First-principles data

- clean (10-10) surface of InN, neutral Mg atom on In's site, surface cell area 1.61 nm²: r2SCAN+rVV10 Bader charge of the Mg atom (in the top atomic layer) 1.69 e, Bader charge of the Mg atom (in the second atomic layer) 1.70 e, Bader charge of the Mg atom (in the third atomic layer) 1.70 e, Bader charge of the Mg atom (in the fourth atomic layer) 1.70 e, Bader charge of the Mg atom (in the sixth atomic layer) 1.70 e
- low-density a-InGaZnO4 (ρ = 4.75 g/cm³), Ga atom (bonded to 5 O; 3.35 Å from the defect) at an O vacancy holding one H (charge +1; as H on metal; the missing O was bonded to 1 In, 1 Ga and 2 Zn; nearest metals Zn at 1.7 Å, Zn at 1.9 Å, Ga at 2.2 Å, In at 2.5 Å and Zn at 3.1 Å): r2SCAN (remark: not checked against measurements; a learned potential made the glass; without the cell's charged background, about 0.2 eV higher per unit of positive charge; with the core hole its sign may differ) initial-state contribution to the Ga 1s binding energy shift from the average over Ga atoms in the defect-free film -0.06 eV, initial-state chemical shift of the Ga 1s XPS binding energy from the same atom's defect-free value 0.05 eV
- gas-phase dissociation Ta(NtBu)(OH)3⁺ → Ta(OH)3⁺ + NtBu: ωB97M-V//ωB97X-D3(BJ) (remark: not checked against measurements) ΔE of dissociation at 0 K 4.03 eV
- amorphous In-Ga-Zn oxide (In:Ga:Zn = 3:1:2), Ga atom (bonded to 5 O; 2.41 Å from the defect) at interstitial H (charge +1; as a hydroxyl; nearest metals Zn at 2.3 Å, Ga at 2.4 Å, Zn at 2.7 Å, In at 2.8 Å and Ga at 2.9 Å): r2SCAN (remark: not checked against measurements; a learned potential made the glass; without the cell's charged background, about 0.2 eV higher per unit of positive charge; with the core hole its sign may differ) initial-state contribution to the Ga 1s binding energy shift from the average over Ga atoms in the defect-free film -0.12 eV, initial-state chemical shift of the Ga 1s XPS binding energy from the same atom's defect-free value 0.24 eV
- HBr adsorbed on Si-terminated ZrSi2(021) (axes c < a < b): r2SCAN+rVV10//rev-vdW-DF2 (remark: the same calculation in rev-vdW-DF2 missed its lab check; some starts fell apart, so it may be short-lived) E_ad (negative = bound) -0.32 eV
- OH-terminated amorphous TiO2 (4.1 OH nm⁻²), reaction OH* + BuPO3H2 → O2P(OH)Bu* + H2O (BuPO3H2 = butylphosphonic acid), supercell area 1.46 nm², p_gas = 10 Pa: transition-state theory on rev-vdW-DF2//r2SCAN+rVV10 (remark: this method missed its lab check on sticking probabilities; an upper limit; no saddle was found; one patch of a glass that a learned potential made; other bonds change too; the path is probably at a poor site; with estimated vibrations) log10(net TOF / s⁻¹) at 150 °C, without competing reactions 4.3, log10(net TOF / s⁻¹) at 250 °C, without competing reactions 4.3, log10(net TOF / s⁻¹) at 350 °C, without competing reactions 4.3, log10(net TOF / s⁻¹) at 450 °C, without competing reactions 4.2
- amorphous Si2N2O, one Ne atom, at one cell's bottleneck, in a ring of 7 Si, 6 N and 1 O atoms, centred 1.86 Å from the nearest atom of the undisturbed glass, closest contact Ne to O 2.14 Å: r2SCAN on r2SCAN+rVV10 geometries (remark: not checked against measurements; a learned potential made the glass) percolation barrier for permeation through the glass, measured from the free gas 1.88 eV, diffusion activation energy E_D (maximum along the most favourable pathway through the glass, measured from the most stable site) 1.68 eV
- single Ga adatom on a free-standing pristine 1T-HfSe2 monolayer: r2SCAN+rVV10 (remark: this method missed its lab check) E_ads at the most favorable site, referenced to the isolated atom, positive for binding 2.17 eV, energy of the Ga atom at its global minimum site, bulk Ga as reference 0.87 eV
- single GeSe sheet adopting the SnS crystal structure, with +2% biaxial strain applied, after relaxing an initially polar structure: PBEsol with spin-orbit coupling (remark: not checked against measurements) valence band maximum relative to the vacuum above (at 0.79 of the way from Γ to X) -4.631 eV, conduction band minimum relative to the vacuum above (at 0.79 of the way from Γ to X) -3.584 eV
- the transition state of the gas-phase ligand exchange HfCl4 + SiH3N(CH3)2 → Hf(N(CH3)2)Cl3 + SiH3Cl, singlet path: ωB97X-D3(BJ) imaginary frequency magnitude 105 cm-1, sum of Hirshfeld charges on the atoms of the first reactant -0.04 e
- amorphous multicomponent oxide with In, Ga and Zn cations in a mole ratio of 3:2:1, In atom (neighbours O at 2.12, 2.14, 2.16, 2.16 and 2.43 Å; nearest metal Ga at 3.06 Å; 2.77 Å from the defect) at an O vacancy holding one H (charge 0; as H on metal; the missing O was bonded to 1 In, 1 Ga and 1 Zn; nearest metals Ga at 1.9 Å, In at 2.0 Å, Zn at 2.3 Å, In at 2.8 Å and Ga at 3.0 Å): LAK on r2SCAN geometries (remark: a learned potential made the glass; it may ionize in a larger cell; this form is never the stable one in HSE06) s-orbital spin population in the atom's PAW sphere 0.027 electrons, n_p↑ − n_p↓ within the atomic PAW sphere 0.019 electrons, on-site d spin population (PAW sphere) 0.008 electrons
- Si(100)-2×1 surface with one OH and one H per dimer and all OH groups aligned on one side of the row, reaction O-H* + SiH3(NiPr2) → O-SiH3* + HNiPr2 (first ligand exchange), 1.18 nm² surface cell: transition-state theory on HSE06-D3(BJ)//r2SCAN+rVV10 with a ωB97M-V cluster correction (remark: r2SCAN+rVV10 missed its lab check on barriers) log10 k for the surface reaction of the adsorbed reactant (k in s⁻¹, 100 °C) 6.7, log10 k for the surface reaction of the adsorbed reactant (k in s⁻¹, 200 °C) 7.8, log10 k for the surface reaction of the adsorbed reactant (k in s⁻¹, 300 °C) 8.6, log10 k for the surface reaction of the adsorbed reactant (k in s⁻¹, 400 °C) 9.1
- gas-phase ion-pair formation e⁻ + TeHPh → TeH⁻ + Ph⁺ + e⁻: PBE0-D3(BJ)//ωB97X-D3(BJ) (remark: not checked against measurements) thermodynamic threshold (T = 0 K) 8.90 eV
- Rh2Si in Pnma, randomly placed Si vacancies, 6.2 per 100 lattice sites, or 19% of the Si sites: r2SCAN on PBEsol geometries (remark: the perfect host distorts too) estimated relative weight of Si states in the Fermi-level PDOS 1 %, estimated relative weight of Rh states in the Fermi-level PDOS 99 %
- wurtzite AlN in No. 186, pair made of the H interstitial and a N self-interstitial, charge -1, spin 1/2, about Cs symmetry, nucleus: N with 1 H at 1.01 Å and 3 Al at 1.78 to 1.95 Å, part of the defect, 2.0 Å from the atom with the most spin: DD-PBE0 on HSE06 geometries (remark: this charge is never the stable one) isotropic ¹⁴N hfcc 109 MHz, dipolar hyperfine coupling T of ¹⁴N (A∥ = A_iso + 2T) 8.96 MHz, ¹⁴N nuclear quadrupole coupling constant 3.64 MHz, site spin magnetisation (Voronoi-cell integration) 0.175 electrons
- amorphous multicomponent oxide with In, Ga and Zn cations in a mole ratio of 4:2:3, O atom (bonded to 3 In and 1 Zn; 2.70 Å from the defect) at an O vacancy holding one H (charge -1; as H on metal; the missing O was bonded to 2 In and 1 Zn; nearest metals In at 1.7 Å, In at 2.1 Å, Zn at 2.1 Å, In at 3.4 Å and In at 3.5 Å): HSE06 on r2SCAN geometries (remark: such values missed their lab check; a learned potential made the glass; metals trap two of the electrons, and in HSE06 such forms are almost never as stable as charge +1) C_Q (e²qQ/h) of ¹⁷O 1.76 MHz
- OH-terminated amorphous HfO2 (6.7 OH nm⁻²), reaction Hf(NMe2)4 → HfC8H24N4(H)* (in which the surface's O-H bond parts, with what it took from the surface in brackets; Hf(NMe2)4 = tetrakis(dimethylamido)hafnium) at a full inhibitor layer of benzenethiol (bound by PhSH + OH* → C6H5S* + H2O; 4.2 per nm²), less one molecule per cell,, supercell area 1.19 nm², p_gas = 10 Pa: transition-state theory on HSE06-D3(BJ)//r2SCAN+rVV10 (remark: not checked against measurements; an unconfirmed saddle; one patch of a glass that a learned potential made; the product can fall back, so it assumes a further step that takes 1 s; with estimated vibrations) log10(net TOF / s⁻¹) at 150 °C, without competing reactions -3.2, log10(net TOF / s⁻¹) at 250 °C, without competing reactions -6.6, log10(net TOF / s⁻¹) at 350 °C, without competing reactions -8.8
- the reaction Rh(EtCp)(cod)(g) + 81/4 O2(g) → Rh(s) + 15 CO2(g) + 21/2 H2O(g), cod: 1,5-cyclooctadiene: CCSD(T) with measured sublimation enthalpies 298 K reaction enthalpy -89.61 eV
- F-covered W(110) (0.9 F atoms per nm² on the terrace), etch step *WF3 + *F → WF4(g) (the W is an adatom, and takes F from the terrace), surface unit cell of 1.13 nm²: transition-state theory on rev-vdW-DF2//r2SCAN+rVV10 (remark: not checked against measurements; the products lie above the transition state) log10[k(25 °C)/s⁻¹] for crossing the barrier -3.4, log10[k(250 °C)/s⁻¹] for crossing the barrier 3.7, log10[k(600 °C)/s⁻¹] for crossing the barrier 7.4
- Heusler MgNi2Sn: PBEsol + Boltzmann transport with electron-phonon scattering (remark: the same calculation in r2SCAN missed its lab check on Hall coefficients for a constant mean free path) initial slope dρ_H/dB of the ordinary Hall resistivity at 295 K (negative if electron-like) 0.424 ×10⁻¹⁰ m³/C, 295 K carrier Hall mobility (phonon scattering only) 5.2 cm² V⁻¹ s⁻¹
- reaction PF2Cl(g) + e⁻ → PF2⁻(g) + Cl(g): B2GP-PLYP-D3(BJ)//ωB97X-D3(BJ) (remark: not checked against measurements) thermodynamic threshold (T = 0 K) 2.93 eV
- hexagonal GaN in No. 186, vacancy on the Ga site at an a+c threading mixed dislocation (TMD), 1/3⟨11-23⟩(1-100) slip system, dislocation line along [0001], lowest-energy core configuration found, 1 defect per 10.4 Å of dislocation length: HSE06 on r2SCAN geometries (remark: not checked against measurements; a neighbour fills the vacancy at the core or in the bulk) Fermi level above the bulk VBM at which the defect in the bulk changes between charge states -2 and -3 2.27 eV
- reaction SiH2F-SiH3 + H2O (Si-Si cleavage, aqueous, Si cluster model), 3 additional explicit water molecules, pure water, associative mechanism: r2SCAN-D4/SMD//B3LYP-D4 (remark: this method missed its lab check; the vibrations don't confirm a saddle) G_rel of the second TS (Si–Si bond rupture, 25 °C, zero at the isolated reactants) 84.0 kJ/mol
- amorphous multicomponent oxide with In, Ga and Zn cations in a mole ratio of 1:3:2, Ga atom (bonded to 4 O; 3.62 Å from the defect) at interstitial H (charge +1; as a hydroxyl; nearest metals Ga at 2.3 Å, Zn at 2.7 Å, In at 2.7 Å, Ga at 2.9 Å and In at 2.9 Å): r2SCAN (remark: such values missed their lab check; a learned potential made the glass; the sign means little, as η is near 1) C_Q (e²qQ/h) of ⁷¹Ga 14.4 MHz, EFG asymmetry parameter η 0.91
- dissociation of adsorbed CHOH into adsorbed COH and adsorbed H on the Si-terminated (021) surface of C49-TiSi2 (indexed with a < c < b): harmonic transition-state theory on r2SCAN+rVV10//rev-vdW-DF2 (remark: the same calculation in rev-vdW-DF2 missed its lab check on barriers) log10(k_1/s⁻¹), forward step, T = 200 °C 5.0, log10(k_1/s⁻¹), forward step, T = 300 °C 6.4, log10(k_1/s⁻¹), forward step, T = 400 °C 7.5, log10(k_rev/s⁻¹) at 300 °C, per site at unit coverages 3.5
- zinc blende SiGe, B interstitial, an ordered alloy, charge 0, spin 1/2, about Cs symmetry, nucleus: Si with 4 Ge at 2.37 to 2.40 Å, 5.5 Å from the atom with the most spin, mean of 2 alike: HSE06 (remark: this charge is never the stable one; the isotropic part lacks core polarization) ²⁹Si HFC A_xx (principal value of smallest magnitude) -19.3 MHz, ²⁹Si A-tensor principal component of second-largest magnitude -19.4 MHz, ²⁹Si HF tensor principal value A_ii (largest in magnitude) -23.6 MHz
- (101) surface of α-cristobalite SiO2 with a single-silanol density of 4.9 nm⁻², N atom (in C8H19MoN2O; bonded to C and Mo) of the adsorbed product of the step O-Mo(NtBu)2(NMe2)* + H2O → O-Mo(NtBu)2(OH)* + HNMe2 (earlier: Mo(NtBu)2(NMe2)2 binds at O-H and loses NMe2 as HNMe2), 0.61 nm⁻² coverage: r2SCAN ΔSCF on r2SCAN+rVV10 geometries (remark: its lab check passed, but had no case like this; the product may have lower forms) N 1s core ionization energy (relative to the vacuum level of the surface with no adsorbate, calibrated using one experimental peak) 403.48 eV
- gas-phase reaction InEt3 + NH3 → InEt2(NH2) + C2H6: transition-state theory on ωB97M-V//PBE0-D3(BJ) (remark: not checked against measurements; the barrier from the reactants' complex may be much higher) base-10 logarithm of the per-molecule reaction rate in s⁻¹ at 200 °C and p(co-reactant) = 100 Pa -5.1, base-10 logarithm of the per-molecule reaction rate in s⁻¹ at 300 °C and p(co-reactant) = 100 Pa -3.7, base-10 logarithm of the per-molecule reaction rate in s⁻¹ at 400 °C and p(co-reactant) = 100 Pa -2.8
- gas-phase dissociative ionization e⁻ + ZrF3(NMe2) → ZrF2(NMe2) + F⁺ + 2 e⁻: r2SCAN-D4//ωB97X-D3(BJ) (remark: not checked against measurements) thermodynamic threshold (T = 0 K) 24.13 eV
- W_Sc in ScSi(010) (Sc termination, depth 2.6 Å), axes c < a < b: rev-vdW-DF2 (remark: this method missed its lab check on pure metals; run without spin, though it may be magnetic) W_Sc defect formation energy with chemical potentials from solid W and solid Sc 2.20 eV
- loss of one H atom from adsorbed HCN to the Hf/N-terminated HfN(100) surface, leaving CN* and H*: harmonic transition-state theory on RPBE//rev-vdW-DF2 (remark: the program warned about an electronic state) log10(k_1/s⁻¹), forward step, T = 200 °C 5.4, log10(k_1/s⁻¹), forward step, T = 300 °C 6.8, log10(k_1/s⁻¹), forward step, T = 400 °C 7.8, log10(k_rev/s⁻¹) at 300 °C, per site at unit coverages 0.6
- monoclinic ZrO2(-111) with 4.5 bridging OH nm⁻², etch step *Zr + *OH + HF(g) → *Zr-F + H2O(g) (HF turning OH into H2O), surface unit cell of 1.33 nm²: RPBE//r2SCAN+rVV10 (remark: not checked against measurements) adsorption energy E_ads prior to reaction, with negative values for exothermic adsorption -0.38 eV, ΔE_r from isolated reactants to desorbed products -0.70 eV, reaction energy with products still adsorbed, relative to the separated reactants -1.33 eV, desorption energy (E_des) of the gas-phase product 0.63 eV